Calculated properties

1. Ga4BNP4 (space group Cm), (010) surface, 7.2 Å film: r²SCAN ionization potential 5.36 eV
2. Mo4WS4Se6 (space group Cm, #8), sheet, 2 layers: LDA (remark: doubtful) ionization potential 5.67 eV
3. TiS2I2, Cl substituting for S (site 1 of 2) in a sheet, 1 in 12: r2SCAN+D3(BJ) (remark: doubtful) ionization potential 5.79 eV
4. Rb2TeO2F4, (110) film, about 10 Å thick ({10-10} on the underlying hexagonal axes), with Cs for the outermost Rb: r²SCAN ionization potential 5.51 eV